amorphous In-Ga-Zn oxide (In:Ga:Zn = 2:1:3), O atom (bonded to 3 In and 1 Zn at 1.98 to 2.36 Å), defect-free, quenched sample 4 by r²SCAN with semicore states (remark: such values missed their lab check; a learned potential made the glass) => C_Q(¹⁷O) -1.84 MHz
amorphous oxide of In and Ga in the atomic ratio 1:5, O atom (bonded to 3 Ga; 2.07 Å from the defect) at an O vacancy with two H 3.9 and 4.1 Å away (charge 0; as two H on metals; the missing O was bonded to 3 Ga; the metals nearest to the vacant site are Ga at 2.1 Å, Ga at 2.1 Å, Ga at 2.8 Å, Ga at 2.9 Å and Ga at 2.9 Å) by HSE06 on r²SCAN geometries (remark: such values missed their lab check; a learned potential made the glass; includes a lasting rearrangement of the glass) => C_Q(¹⁷O) 5.97 MHz